{"compound": "Mn3Si4", "space_group": "I4/mmm, no. 139", "method": "r²SCAN", "total magnetic moment per atom [μB/atom]": 0.1}